DFT results

| crystal | space group | functional | colour CIELAB (L*) | colour CIELAB (a*) | colour CIELAB (b*) | colour CIELAB (C*) |
|---|---|---|---|---|---|---|
| tetragonal Zr2AlSb3 | P-4m2, tetragonal | r²SCAN | 73 | -2 | -3 | 4 |
| cubic Sr4P3 | I-43d, cubic | r2SCAN+rVV10 | 51 | 1 | -20 | 20 |
| CuAuSb | P4/nmm | r²SCAN | 86 | 0.00 | 2 | 2 |
| orthorhombic GaGeTe3 | Cmc21, orthorhombic | r2SCAN+rVV10 | 68 | 1 | -10 | 10 |
| ThCr2Si2-type BaRu2As2 | - | r²SCAN | 71 | 3 | -1 | 3 |
| orthorhombic YMg4Cu2 | Cmmm, orthorhombic | r²SCAN | 86 | 2 | 2 | 3 |
| tetragonal MgAgZn2 | P4mm, tetragonal | r²SCAN | 92 | -2 | -1 | 2 |
| tetragonal KPt4B4 | I4/m, tetragonal | r²SCAN | 74 | -3 | -5 | 6 |
| tetragonal YSc2CBi | P4/mmm, tetragonal | r²SCAN | 64 | 5 | -2 | 6 |
| monoclinic Y2In3Si2 | C2/m, monoclinic | r²SCAN | 82 | 0.00 | 0.00 | 0.00 |
| HfMnPt6 | P4/mmm | r²SCAN | 81 | -1 | -1 | 1 |
| tetragonal SrV2As2 | I4/mmm, tetragonal | r²SCAN | 64 | 6 | -5 | 8 |